compound	symmetry	system	functional	result
rhombohedral diantimony tritelluride	R-3m	under +2.4% shear between [1-100] and [11-20]	r2SCAN+D3(BJ)	mean NN distance 3.019 Å; shortest bond length from Sb to its first coordination sphere 2.984 Å; maximum first-shell bond length around antimony 3.168 Å
MnGaGe	P4/nmm	uniaxial [100] strain of -2.4%, laterally clamped	DFT (r2SCAN)	mean NN distance 2.509 Å; shortest bond length from Ga to its first coordination sphere 2.478 Å; maximum first-shell bond length around gallium 2.806 Å
W<sub>3</sub>SnSe<sub>4</sub>Te<sub>4</sub>	Pmm2	fixed W<sub>3</sub>VSe<sub>4</sub>Te<sub>4</sub> cell	r2SCAN+rVV10	mean NN distance 2.632 Å; mean distance d<sub>avg</sub> of the 6 nearest atoms from the Sn site 2.872 Å
BaAl<sub>2</sub>Ga<sub>2</sub>	I4/mmm	fixed BaAl<sub>2</sub>Sn<sub>2</sub> cell	DFT (PBEsol)	mean NN distance 2.943 Å; mean distance d<sub>avg</sub> of the 4 nearest atoms from the Ga site 2.770 Å
TaRuCoMg	F-43m	on the lattice of TaRuCoZn	DFT (r2SCAN)	mean NN distance 2.603 Å; mean distance d<sub>avg</sub> of the 8 nearest atoms from the Mg site 2.603 Å
MoP (molybdenum monophosphide)	P-6m2	under +4.5% shear between [0001] and [11-20]	DFT (r2SCAN)	mean NN distance 2.408 Å; shortest bond length from Mo to its first coordination sphere 2.408 Å; maximum first-shell bond length around molybdenum 2.502 Å
ordered Sn<sub>0.125</sub>Ge<sub>0.25</sub>Si<sub>0.625</sub>	Pmm2	biaxially strained by -3.6% in the (100) plane, cell otherwise fixed	DFT (r2SCAN)	mean NN distance 2.358 Å; shortest bond length from Ge to its first coordination sphere 2.347 Å; maximum first-shell bond length around germanium 2.368 Å
Cs<sub>2</sub>AcLaTeS<sub>3</sub>	Pm	fixed Cs<sub>2</sub>AcLaSeS<sub>3</sub> cell	DFT (r2SCAN)	mean NN distance 3.091 Å; mean distance d<sub>avg</sub> of the 3 nearest atoms from the Te site 3.230 Å